DFT results

compound; space group; method; result
Tl2PbPaBr8; #10; r²SCAN+rVV10; "average Bader volume of Tl 33.2 Å3; average Bader volume of Pb 26.0 Å3; average Bader volume of Pa 20.9 Å3; average Bader volume of Br 41.4 Å3"
Y3CuSnSe7; #173; r²SCAN; "average Bader volume of Y 15.8 Å3; average Bader volume of Cu 15.1 Å3; average Bader volume of Sn 18.6 Å3; average Bader volume of Se 30.4 Å3"
BaCa5Ag2; #71; r²SCAN; "average Bader volume of Ba 39.6 Å3; average Bader volume of Ca 24.2 Å3; average Bader volume of Ag 61.9 Å3"
Tl4Ta2S11; #2; r²SCAN+rVV10; "average Bader volume of Tl 29.2 Å3; average Bader volume of Ta 11.9 Å3; average Bader volume of S 26.5 Å3"
TlAgCd2Cl8; #10; r²SCAN+rVV10; "average Bader volume of Tl 18.0 Å3; average Bader volume of Ag 18.9 Å3; average Bader volume of Cd 16.0 Å3; average Bader volume of Cl 28.6 Å3"
BaIrIn; #14; r²SCAN; "average Bader volume of Ba 29.2 Å3; average Bader volume of Ir 30.8 Å3; average Bader volume of In 29.7 Å3"
Pu2O2Cl5; #65; r²SCAN+U; "average Bader volume of Pu 16.6 Å3; average Bader volume of O 16.6 Å3; average Bader volume of Cl 30.6 Å3"
YCoGe2; #71; r²SCAN; "average Bader volume of Y 15.0 Å3; average Bader volume of Co 14.7 Å3; average Bader volume of Ge 19.8 Å3"
Zr2NiCu3Al2; #156; r²SCAN; "average Bader volume of Zr 14.2 Å3; average Bader volume of Ni 18.9 Å3; average Bader volume of Cu 17.9 Å3; average Bader volume of Al 9.8 Å3"
Tm5Co4Si14; P21/c; r²SCAN; "average Bader volume of Tm 14.3 Å3; average Bader volume of Co 13.3 Å3; average Bader volume of Si 16.8 Å3"
2H-BaNiO3; P63/mmc; r²SCAN+U; "average Bader volume of Ba 22.5 Å3; average Bader volume of Ni 6.5 Å3; average Bader volume of O 12.3 Å3"
V2MoIn; P4/mmm; r²SCAN; "average Bader volume of V 12.1 Å3; average Bader volume of Mo 18.4 Å3; average Bader volume of In 21.3 Å3"
RaYAgTe3; #63; r²SCAN+rVV10; "average Bader volume of Ag 22.2 Å3; average Bader volume of Ra 32.2 Å3; average Bader volume of Y 16.5 Å3; average Bader volume of Te 42.5 Å3"
Zr6MnGe2; #189; r²SCAN; "average Bader volume of Zr 17.7 Å3; average Bader volume of Mn 22.9 Å3; average Bader volume of Ge 26.3 Å3"
W6Mo3Cr; #11; r²SCAN; "average Bader volume of W 16.4 Å3; average Bader volume of Mo 14.8 Å3; average Bader volume of Cr 11.2 Å3"
C14H12CoN4O5; #12; r²SCAN+rVV10; "average Bader volume of Co 9.0 Å3; average Bader volume of C 9.9 Å3; average Bader volume of O 15.3 Å3; average Bader volume of N 12.9 Å3; average Bader volume of H 5.1 Å3"
Na8ZrSi6O18; R-3m; r²SCAN; "average Bader volume of Na 8.4 Å3; average Bader volume of Zr 9.9 Å3; average Bader volume of Si 2.8 Å3; average Bader volume of O 17.2 Å3"
Sr2Pd3InGe4; #115; r²SCAN; "average Bader volume of Sr 18.5 Å3; average Bader volume of Pd 22.1 Å3; average Bader volume of In 21.1 Å3; average Bader volume of Ge 20.6 Å3"
CaLaCuSi3; #69; r²SCAN; "average Bader volume of Ca 14.2 Å3; average Bader volume of La 22.5 Å3; average Bader volume of Cu 19.3 Å3; average Bader volume of Si 23.0 Å3"
ZrNiZn; #189; r²SCAN; "average Bader volume of Zr 14.2 Å3; average Bader volume of Ni 16.7 Å3; average Bader volume of Zn 15.3 Å3"
Na2LaSbS4; Imma; r²SCAN; "average Bader volume of Na 9.7 Å3; average Bader volume of La 20.9 Å3; average Bader volume of Sb 20.6 Å3; average Bader volume of S 33.2 Å3"
MgSn4; #14; r²SCAN; "average Bader volume of Mg 8.8 Å3; average Bader volume of Sn 33.5 Å3"
LaPd4Bi; #216; r²SCAN; "average Bader volume of La 20.0 Å3; average Bader volume of Pd 18.1 Å3; average Bader volume of Bi 24.6 Å3"
SrRh2Al10; #63; r²SCAN; "average Bader volume of Sr 17.1 Å3; average Bader volume of Rh 33.4 Å3; average Bader volume of Al 13.1 Å3"
Ti3TaNb4; #71; r²SCAN; "average Bader volume of Ti 12.7 Å3; average Bader volume of Ta 23.9 Å3; average Bader volume of Nb 19.9 Å3"
BP4S3Br3; P21/m; r²SCAN+rVV10; "average Bader volume of B 4.5 Å3; average Bader volume of P 20.6 Å3; average Bader volume of S 27.9 Å3; average Bader volume of Br 35.3 Å3"
GdMgB5O10; #14; r²SCAN; "average Bader volume of Gd 14.0 Å3; average Bader volume of Mg 5.0 Å3; average Bader volume of B 1.3 Å3; average Bader volume of O 12.8 Å3"
LiTlMn2Cl6; #15; r²SCAN+U+rVV10; "average Bader volume of Li 3.6 Å3; average Bader volume of Tl 30.4 Å3; average Bader volume of Mn 14.3 Å3; average Bader volume of Cl 34.4 Å3"
Ti6ZnGa2; #12; r²SCAN; "average Bader volume of Ti 14.4 Å3; average Bader volume of Zn 18.2 Å3; average Bader volume of Ga 21.3 Å3"
Cs2AgIrF6; #225; r²SCAN; "average Bader volume of Cs 31.5 Å3; average Bader volume of Ag 18.3 Å3; average Bader volume of Ir 13.7 Å3; average Bader volume of F 13.5 Å3"
ScHfZr4; Immm; r²SCAN; "average Bader volume of Sc 12.6 Å3; average Bader volume of Hf 22.7 Å3; average Bader volume of Zr 25.2 Å3"
Ba4LaZr3O12; #229; r²SCAN; "average Bader volume of Ba 23.9 Å3; average Bader volume of La 16.3 Å3; average Bader volume of Zr 10.0 Å3; average Bader volume of O 14.8 Å3"